At the r2SCAN with the gap of HSE06, with independent particles level, Ag2BeSiSe4 (space group I-4) (gap: HSE06, wavelength: 248, period: 100, width: 30, height: 150) shows a real part of the film's complex refractive index at 248 nm of 3.00 and an imaginary part of the film's refractive index at 248 nm of 1.45.
At the r2SCAN, with independent particles level, rhombohedral Ba2Ta5Nb10O32 (space group R3, no. 146) (gap: own, wavelength: 248, period: 100, width: 30, height: 150) shows a real part of the film's complex refractive index at 248 nm of 2.99 and an imaginary part of the film's refractive index at 248 nm of 1.40.
At the r2SCAN, with independent particles level, orthorhombic Al3Te5 (space group Pmma, no. 51) (gap: own, wavelength: 248, period: 100, width: 30, height: 150) shows a real part of the film's complex refractive index at 248 nm of 2.74 and an imaginary part of the film's refractive index at 248 nm of 2.11.
According to r2SCAN+rVV10, with independent particles, Ta2Nb2C3S2 (space group P-3m1) (gap: HSE06, wavelength: 248, period: 100, width: 30, height: 150) has a real part of the film's complex refractive index at 248 nm of 2.80 and an imaginary part of the film's refractive index at 248 nm of 1.92.
At the PBEsol, with independent particles level, CoAuO2 (space group R-3m) (gap: HSE06, wavelength: 248, period: 100, width: 30, height: 150) shows a real part of the film's complex refractive index at 248 nm of 1.50 and an imaginary part of the film's refractive index at 248 nm of 1.96.
According to PBEsol with the gap of HSE06, with independent particles, monoclinic ZnZr4N6 (space group C2/m, no. 12) (gap: HSE06, wavelength: 248, period: 100, width: 30, height: 150) has a real part of the film's complex refractive index at 248 nm of 3.07 and an imaginary part of the film's refractive index at 248 nm of 1.71.
At the r2SCAN with the gap of HSE06, with independent particles level, rhombohedral zirconium diselenide (space group R-3m, no. 166) (gap: HSE06, wavelength: 248, period: 100, width: 30, height: 150) shows a real part of the film's complex refractive index at 248 nm of 3.13 and an imaginary part of the film's refractive index at 248 nm of 1.27.
According to r2SCAN with the gap of G0W0@r2SCAN, with independent particles, monoclinic Pb6ZrO8 (space group P21/c, no. 14) (gap: G0W0, wavelength: 248, period: 100, width: 30, height: 150) has a real part of the film's complex refractive index at 248 nm of 3.24 and an imaginary part of the film's refractive index at 248 nm of 1.08.
According to r2SCAN, with independent particles, Sr5La19Bi3S29 (space group P1) (gap: own, wavelength: 248, period: 100, width: 30, height: 150) has a real part of the film's complex refractive index at 248 nm of 2.58 and an imaginary part of the film's refractive index at 248 nm of 1.66.
At the r2SCAN with the gap of G0W0@r2SCAN, with independent particles level, rhombohedral tungsten trioxide (space group R-3c, no. 167) (gap: G0W0, wavelength: 248, period: 100, width: 30, height: 150) shows a real part of the film's complex refractive index at 248 nm of 2.38 and an imaginary part of the film's refractive index at 248 nm of 1.55.
According to PBEsol with the gap of HSE06, with independent particles, 3R-AgRhO2 (gap: HSE06, wavelength: 248, period: 100, width: 30, height: 150) has a real part of the film's complex refractive index at 248 nm of 2.92 and an imaginary part of the film's refractive index at 248 nm of 1.66.
At the r2SCAN with the gap of HSE06, with independent particles level, orthorhombic SrBi4Ta2O11Te (space group Pmc21, no. 26) (gap: HSE06, wavelength: 248, period: 100, width: 30, height: 150) shows a real part of the film's complex refractive index at 248 nm of 2.72 and an imaginary part of the film's refractive index at 248 nm of 1.45.